At the r²SCAN level, AcAlO3 in Pm-3m shows a magnetization M of 0.00 μ_B/atom.

At the r²SCAN level, GeSi in P6_3mc shows a magnetization M of 0.00 μ_B/atom.

According to r²SCAN, zinc-blende GeC in F-43m has a magnetization M of 0.00 μ_B/atom.

At the r²SCAN level, InHfNbN4 in Ima2 shows a magnetization M of 0.00 μ_B/atom.

At the r2SCAN+rVV10 level, MgInGaS4 in I-4 shows a magnetization M of 0.00 μ_B/atom.

At the r2SCAN+rVV10 level, CsPd2Bi2 in I4/mmm shows a magnetization M of 0.00 μ_B/atom.

At the PBEsol level, HBO2 in R3 shows a magnetization M of 0.00 μ_B/atom.

According to rev-vdW-DF2, LiSrBi2I in P4/nmm has a magnetization M of 0.00 μ_B/atom.

According to PBE, RbAu in Pm-3m has a magnetization M of 0.00 μ_B/atom.

At the r²SCAN level, KCuSe in P6_3/mmc shows a magnetization M of 0.00 μ_B/atom.

At the r²SCAN level, TiSnO4 in P21212 shows a magnetization M of 0.00 μ_B/atom.

At the r²SCAN level, InGaTeO6 in P312 shows a magnetization M of 0.00 μ_B/atom.

According to r2SCAN+rVV10, tetragonal Na2ZnSnS4 has a magnetization M of 0.00 μ_B/atom.

According to r²SCAN, KLi2Cu3P2 in R-3m has a magnetization M of 0.00 μ_B/atom.

According to r²SCAN, Ca7Mg5Te4O24 in P-4 has a magnetization M of 0.00 μ_B/atom.

According to PBEsol, BaMg2Au4Si2 in P4/mmm has a magnetization M of 0.00 μ_B/atom.

According to PBE, Zr3In in I4/mmm has a magnetization M of 0.00 μ_B/atom.

At the r²SCAN level, Th3Cd2C in Pmmm shows a magnetization M of 0.00 μ_B/atom.

According to r²SCAN, Li3AlP2 in Ibam has a magnetization M of 0.00 μ_B/atom.

At the r²SCAN level, Be(OH)2 in P2_12_12_1 shows a magnetization M of 0.00 μ_B/atom.

At the r²SCAN level, SrAl2GeO6 in Cmcm shows a magnetization M of 0.00 μ_B/atom.

According to r²SCAN, GeNb2O6 in Cc has a magnetization M of 0.00 μ_B/atom.

According to r²SCAN, ThCo2B2C in I4/mmm has a magnetization M of 0.00 μ_B/atom.

At the r²SCAN level, ZnInGeN3 in P2_1 shows a magnetization M of 0.00 μ_B/atom.